Computed values

Formula & Symmetry & Method & C33 [GPa] & C44 [GPa] & ν (Hill average) & Isotropic aggregate VP [km/s] & Polycrystalline transverse sound velocity [km/s] & Elastic-constant Debye temperature TD [K] \\
\hline
Ba₂AsBr & R3̄m & PBEsol+D3(BJ) & 42.04 & 28.68 & 0.277 & 3.502 & 1.946 & 197.0 \\